Computed values

amorphous SiO2 with 4.1 OH per nm², etch step (*O)2SiF2 + HCl(g) + NH3(g) → (*O)SiClF2 + *OH + NH3(g) (HCl breaking the Si-O back bond, with NH3 as the proton's relay; once the site has reacted with 1 HF), at the Si that starts bonded to F at 1.57, F at 1.58, O at 1.60 and O at 1.61 Å, whose 1.61 Å bond breaks, 1.45 nm² cell by r2SCAN+rVV10 (remark: a proton is already shared or passed in the adsorbed state; one patch of a glass that a learned potential made; one site of one small amorphous model; the saddle covers only a later part of the step; the surface is metastable, as it has a lower form) → zero-point energy term ΔZPE in the reaction barrier from the adsorbed state -0.08 eV